First-principles data

r2SCAN+rVV10 gives Cs5BiWO3 (Cmc21) (remark: the magnetic order is undecided) a magnetization M of 0.07 μ_B/atom. DD-r2SCANH gives LiB6C (Amm2) a smallest vertical gap relative to the band gap E$_g$, both from DD-r2SCANH of 0.22 eV. r2SCAN gives the (0001) surface of Ti5Ta2Si2N10 (R-3m) a surface energy of 0.06 J m⁻². r2SCAN predicts that the (01$\bar{1}$2) facet of Al2 Fe1 Ir2 Ta1 (P$\bar{3}$m1) has a surface energy of 2.06 J m⁻².